First-principles data

Cs4PrAc3S8 (No. 166) by r2SCAN+rVV10 => electron density of states mass 0.87 m_e, effective density of conduction states at 300 K 2e+19 per cm³, distance to the next conduction band 0.02 eV, hole mass 1.9 m_e, hole density of states mass 6.1 m_e, effective density of valence states at 300 K 3.8e+20 per cm³
Pb3CuGe5O14 (No. 15) by r2SCAN => electron density of states mass 7.4 m_e, effective density of conduction states at 300 K 5e+20 per cm³, distance to the next conduction band of its spin 0.00 eV, distance to the conduction bottom of the other spin 0.94 eV, hole mass 9.3 m_e, hole density of states mass 5.7 m_e
C10H5ClF2N2OS (No. 2) by r2SCAN+rVV10 => electron density of states mass 6.6 m_e, effective density of conduction states at 300 K 4.3e+20 per cm³, distance to the next conduction band 0.06 eV, hole mass 5.9 m_e, hole density of states mass 9.8 m_e, effective density of valence states at 300 K 7.7e+20 per cm³
TlMgTeI (No. 156) by r2SCAN+rVV10 => electron density of states mass 1.3 m_e, effective density of conduction states at 300 K 3.7e+19 per cm³, distance to the next conduction band 0.73 eV, hole mass 0.59 m_e, hole density of states mass 0.79 m_e, effective density of valence states at 300 K 1.8e+19 per cm³
Li2MnCl4 (No. 74) by r2SCAN+U => electron density of states mass 4.1 m_e, effective density of conduction states at 300 K 2.1e+20 per cm³, distance to the next conduction band of its spin 0.33 eV, hole mass 14 m_e, hole density of states mass 14 m_e, effective density of valence states at 300 K 1.3e+21 per cm³
Ga2GeSe6 (No. 15) by r2SCAN+rVV10 => electron density of states mass 3.5 m_e, effective density of conduction states at 300 K 1.7e+20 per cm³, distance to the next conduction band 0.20 eV, hole mass 2.1 m_e, hole density of states mass 3.2 m_e, effective density of valence states at 300 K 1.4e+20 per cm³
Ba2MgAs2 (No. 14) by r2SCAN+rVV10 => electron density of states mass 1.4 m_e, effective density of conduction states at 300 K 4.2e+19 per cm³, distance to the next conduction band 0.07 eV, hole mass 1.6 m_e, hole density of states mass 5.4 m_e, effective density of valence states at 300 K 3.2e+20 per cm³
Sr2NAt (No. 166) by r2SCAN+rVV10 => electron density of states mass 0.22 m_e, effective density of conduction states at 300 K 2.7e+18 per cm³, distance to the next conduction band 2.05 eV, hole mass 9.6 m_e, hole density of states mass 23 m_e, effective density of valence states at 300 K 2.7e+21 per cm³
RbCrPuO6 (No. 4) by r2SCAN => electron density of states mass 6.6 m_e, effective density of conduction states at 300 K 4.2e+20 per cm³, distance to the next conduction band of its spin 0.00 eV, distance to the conduction bottom of the other spin 0.02 eV, hole density of states mass 28 m_e, effective density of valence states at 300 K 3.7e+21 per cm³
Li8CuN3 (C2/m) by r2SCAN => electron density of states mass 0.67 m_e, effective density of conduction states at 300 K 1.4e+19 per cm³, distance to the next conduction band 1.22 eV, hole mass 2.0 m_e, hole density of states mass 2.2 m_e, effective density of valence states at 300 K 7.9e+19 per cm³
Ra2La4CuPtO10 (No. 65) by r2SCAN => electron density of states mass 16 m_e, effective density of conduction states at 300 K 1.6e+21 per cm³, distance to the next conduction band of its spin 1.27 eV, distance to the conduction bottom of the other spin 1.22 eV, hole mass 3.5 m_e, hole density of states mass 5.9 m_e
NaCuIn2S4 (No. 82) by r2SCAN => electron density of states mass 0.18 m_e, effective density of conduction states at 300 K 1.9e+18 per cm³, distance to the next conduction band 1.75 eV, hole mass 1.8 m_e, hole density of states mass 1.8 m_e, effective density of valence states at 300 K 6.2e+19 per cm³
Cs2NaWCl6 (No. 225) by r2SCAN+U+rVV10 => electron density of states mass 0.87 m_e, effective density of conduction states at 300 K 2.1e+19 per cm³, distance to the next conduction band of its spin 0.24 eV, hole mass 2.4 m_e, hole density of states mass 3.3 m_e, effective density of valence states at 300 K 1.5e+20 per cm³
Li2BaZrF8 (No. 82) by r2SCAN => electron density of states mass 23 m_e, effective density of conduction states at 300 K 2.8e+21 per cm³, distance to the next conduction band 1.05 eV, hole mass 8.0 m_e, hole density of states mass 11 m_e, effective density of valence states at 300 K 9.2e+20 per cm³
Sn2OF5 (No. 12) by r2SCAN => electron density of states mass 0.50 m_e, effective density of conduction states at 300 K 9e+18 per cm³, distance to the next conduction band 2.25 eV, hole mass 2.5 m_e, hole density of states mass 5.6 m_e, effective density of valence states at 300 K 3.3e+20 per cm³
CuHg2AlSe4 (No. 82) by r2SCAN+rVV10 => electron density of states mass 0.036 m_e, effective density of conduction states at 300 K 1.7e+17 per cm³, distance to the next conduction band 1.81 eV, hole mass 0.87 m_e, hole density of states mass 1.8 m_e, effective density of valence states at 300 K 6.3e+19 per cm³